Computed values

Q: What does r2SCAN give for V_O near the interface of orthorhombic HfO2 with its (100) face on amorphous Al2O3 (2.8 Å into the orthorhombic HfO2 from interface 2, at a site bonded to 4 Hf) (remark: one site in one model; a metastable level in HSE06; the same calculation in HSE06 missed its lab check)?
A: The Fermi energy, from the orthorhombic HfO2 VBM, at which charge states +1 and 0 are equally stable is 2.96 eV.

Q: What does r2SCAN give for an O vacancy plus H close to the interface between orthorhombic-phase HfO2(100) and amorphous SiO2 (0.3 Å into the orthorhombic HfO2 from interface 1) (remark: one site in one model; includes a wider rearrangement of the stack; the same calculation in HSE06 missed its lab check)?
A: The Fermi energy, from the orthorhombic HfO2 VBM, at which charge states +1 and -1 are equally stable is 3.37 eV.